With HSE06 hybrid DFT, we obtain for tetragonal SnHgS₂ (P4/mmm) a calculated band-gap energy of 0.0 eV.

Calculations on D022 Ni₃V (at 4 GPa) with DFT (PBE) yield a N(E) within ~0.2 eV of EF of 0.682 states/eV per atom, an avg. Fermi velocity vF of 2.679 10⁵ m/s, a polarization-averaged intraband plasma energy of 3.796 eV, an intraband plasma energy for polarisation parallel to the basal plane of 3.853 eV, a Drude plasma frequency for light polarized along c of 3.679 eV and a product of resistivity and electron mean free path, averaged over directions of 11.88 10⁻¹⁶ Ω m².

Calculations on GaAl3N4 (P-43m) (+1.6% biaxial strain in the (001) plane) with DFT (PBEsol) yield a hole conductivity effective mass (directional harmonic mean) of 0.609 m₀, a strain energy of 4.283 meV per atom and a mean biaxial stress (tension positive) of 4.010 GPa.

With PBEsol0, we obtain for rhombohedral Sn₂GeSi (R3m) a calculated minimum direct band gap of 1.046 eV.

Calculations on orthorhombic Mo₃Nb₃Ti₂ (Pmm2) (+2.4% biaxial strain in the (010) plane, other dimensions held) with r2SCAN meta-GGA yield an average nearest-neighbor distance of 2.791 Å, a shortest Nb–neighbor distance in the first coordination shell of 2.760 Å and a longest Nb–neighbour distance in the first coordination sphere of 3.468 Å.

With revTPSS, we obtain for a sheet of SnGeSe2 (+2% biaxial strain in its plane) a hole conductivity effective mass (directional harmonic mean) of 0.196 m₀.

Calculations on monoclinic ZnMgS₂ (Cm) (+2.4% biaxial strain in the (001) plane) with MACE-MPA-0 (machine-learned potential) yield a volume per atom of 22 Å³ per atom.

Calculations on trigonal VTa₃Se₈ (P3m1) with DFT (PBEsol) yield a net magnetic moment μ of 0.1 μ_B/atom.

With optB88-vdW, we obtain for tetragonal CuCs₂F₄ (I4/mmm) (on the lattice of Cs2AgF4) a N(E) within ~0.2 eV of EF of 0.550 states/eV per atom and a maximum atom-resolved spin moment of 0.000 μ_B.

With DFT (PBEsol), we obtain for trigonal Mg₃CdS₃Te (P3m1) (+2% biaxial strain in the (0001) plane, other dimensions held) a calculated band-gap energy of 0.9 eV.

Calculations on hexagonal SnAlCr₄C₂ (P6̄m2) with PET-OMat-S (machine-learned potential) yield a min. optical phonon freq. at Γ (imag. as negative) of 74.73 cm⁻¹.

Calculations on tetragonal Pb₂LiCsCl₆ (P4/mmm) with LAK (remark: doubtful: it includes the strain energy of another functional's geometry) yield a formation energy from the elements of -1.6 eV atom⁻¹.

Calculations on wurtzite BSb with PBE0 yield a calculated band-gap energy of 2.0 eV.

With DFT (PBEsol), we obtain for Sn4GeSi3 (R3m) (+0.5% biaxial strain in the (0001) plane) a N(E) within ~0.2 eV of EF of 0.195 states/eV per atom, a strain energy of 0.357 meV per atom and a mean biaxial stress (tension positive) of 0.452 GPa.

Calculations on Ag (Im-3m) with DFT (PBEsol) yield an avg. Fermi velocity vF of 13.72 10⁵ m/s.

Calculations on TaWGe2 (P4/mmm) with MACE-MPA-0 (machine-learned potential) (remark: without LO-TO splitting) yield a highest phonon wavenumber at q = 0 (without LO–TO splitting) of 225 cm⁻¹.